First-principles data

formula, symmetry, system, functional, remark, substitution energy [eV]
Cu2ZnSnS4, I-42m, "Rh substituting for Zn, 1 in 4", LDA, doubtful: it includes the strain energy of another functional's geometry, 1.9